| formula | system | method | remark | monolayer thickness (from the uncoated surface's top atom to the molecules', not counting H) [Å] |
|---|---|---|---|---|
| clean Ir(111) single-crystal surface | ordered monolayer of the alcohol C8H18O (R-OH → RO* + ½ H2, R = octyl), Γ = 5.24 molecules nm⁻², 1/cell | rev-vdW-DF2 | this kind of calculation missed its lab check | 10.6 |
| bare tetragonal SrTiO3(001), SrO-ended | ordered monolayer of the thiol C6H6S (R-SH → RS* + H*, R = phenyl, H* on a surface anion), Γ = 3.3 molecules nm⁻², 1/cell | rev-vdW-DF2 | this kind of calculation missed its lab check | 5.4 |
| α-quartz SiO₂(0001) slab with a geminal hydroxyl coverage of 9.7 OH/nm² | ordered monolayer of the aminosilane C10H12F5NSi (O-H* + R-SiMe2(NMe2) → O-SiMe2R* + HNMe2, R = pentafluorophenyl), Γ = 1.95 molecules nm⁻², 2/cell | rev-vdW-DF2 | this kind of calculation missed its lab check | 6.3 |
| clean Re(0001) single-crystal surface | ordered monolayer of the carboxylic acid C13H26O2 (R-COOH → RCOO* + ½ H2, R = dodecyl), Γ = 3.81 molecules nm⁻², 1/cell | rev-vdW-DF2 | this kind of calculation missed its lab check | 12.8 |
| uncoated TiC(100) substrate | ordered monolayer of the carboxylic acid C9H18O2 (R-COOH → RCOO* + ½ H2, R = octyl), Γ = 4.29 molecules nm⁻², 2/cell | rev-vdW-DF2 | this kind of calculation missed its lab check | 10.8 |
| clean Ag(111) single-crystal surface | ordered monolayer of the phosphonic acid C4H11O3P (R-PO(OH)2 → RPO3* + H2, R = butyl), Γ = 4.63 molecules nm⁻², 1/cell | rev-vdW-DF2 | this kind of calculation missed its lab check | 6.8 |
| uncoated TiN(100) substrate | ordered monolayer of the alkyne C20H38 (R-C≡CH → RCC* + ½ H2, R = octadecyl), Γ = 3.74 molecules nm⁻², 1/cell | rev-vdW-DF2 | this kind of calculation missed its lab check | 17.6 |
| uncoated NiAl(110) substrate | ordered monolayer of the phosphonic acid C8H19O3P (R-PO(OH)2 → RPO3H* + ½ H2, R = octyl), Γ = 3.46 molecules nm⁻², 2/cell | rev-vdW-DF2 | this kind of calculation missed its lab check | 10.1 |
| 4H-SiC(0001), with one OH on each top Si atom | ordered monolayer of the silanetriol C10H7F17O3Si (O-H* + R-Si(OH)3 → O-Si(OH)2R* + H2O, R = 1H,1H,2H,2H-perfluorodecyl), 3.49 molecules per nm², 2 per cell | rev-vdW-DF2 | this kind of calculation missed its lab check; on the hexagonally stacked one of this polytype's two terraces; the silanes aren't cross-linked | 14.8 |
| clean Rh(111) single-crystal surface | ordered monolayer of the carboxylic acid C11H5F17O2 (R-COOH → RCOO* + ½ H2, R = 1H,1H,2H,2H-perfluorodecyl), Γ = 3.22 molecules nm⁻², 2/cell | rev-vdW-DF2 | this kind of calculation missed its lab check | 14.4 |
| bare β-Ga2O3(010) | ordered monolayer of the amine C12H27N (R-NH2 → RNH2*, R = dodecyl), 1.46 molecules per nm², 1 per cell | rev-vdW-DF2 | this kind of calculation missed its lab check | 4.2 |
| bare anatase TiO2(101) | ordered monolayer of the phosphonic acid C12H24F3O3P (R-PO(OH)2 → RPO3H* + H*, R = 12,12,12-trifluorododecyl, H* on a surface anion), 2.58 molecules per nm², 1 per cell | rev-vdW-DF2 | this kind of calculation missed its lab check | 10.5 |
| clean Al(111) single-crystal surface | ordered monolayer of the carboxylic acid C5H10O2 (R-COOH → RCOO* + ½ H2, R = butyl), Γ = 4.84 molecules nm⁻², 1/cell | rev-vdW-DF2 | this kind of calculation missed its lab check | 7.0 |
| uncoated AlN(101̄0) substrate | ordered monolayer of the carboxylic acid C13H10O2 (R-COOH → RCOO* + H*, R = biphenyl-4-yl, H* on a surface anion), Γ = 2.59 molecules nm⁻², 2/cell | rev-vdW-DF2 | this kind of calculation missed its lab check | 7.2 |